DFT results

Ru(0001), with a quarter layer of O in hcp hollows (2×2) versus methylated amorphous SiO2 (a model of SiOCH), with 2.8 Si-CH3 and 1.4 OH per nm², initial uptake of tricarbonyl(2,3-dimethylbutadiene)ruthenium with no inhibitor, under 10 Pa of precursor | transition-state theory on rev-vdW-DF2//r2SCAN+rVV10 (no better than guessing on published processes) (remark: this method missed its lab check on sticking probabilities; first steps on ideal surfaces, not a film's selectivity; one patch of a glass that a learned potential made; the limits are for a further step that takes 1 s or no time; the slab may have a lower form; this approach missed its lab check on selectivity; uptake on O-covered Ru may be too high; uptake on SiOCH may be too low) | lower limit of log10 of the uptake rate on O-covered Ru over that on SiOCH (250 °C) 12.6 | lower limit of log10 of the uptake rate on O-covered Ru over that on SiOCH (350 °C) 11.6 | upper limit of log10 of the uptake rate on O-covered Ru over that on SiOCH (250 °C) 15 | upper limit of log10 of the uptake rate on O-covered Ru over that on SiOCH (350 °C) 14